Q: What does rev-vdW-DF2 give for a (0001)-oriented surface of quartz-type germania (t_film = 7.7 Å)?
A: The conduction band minimum below the vacuum level is 5.83 eV.

Task: estimate the LDA result for a (101)-oriented surface of Bi₂O₂Se (bismuth oxyselenide) [I4/mmm, no. 139] (t_film = 3.7 Å).
Answer: conduction band minimum below the vacuum level 3.71 eV

Q: What does WC give for a (110)-oriented surface of ordered Sc₀.₆In₀.₄N [C2/m, no. 12] (t_film = 9.1 Å)?
A: The conduction band minimum below the vacuum level is 2.97 eV.

Q: What does HSE06@PBE give for a (010)-oriented surface of sinoite (disilicon dinitride oxide) (t_film = 11.1 Å)?
A: The conduction band minimum below the vacuum level is 2.84 eV.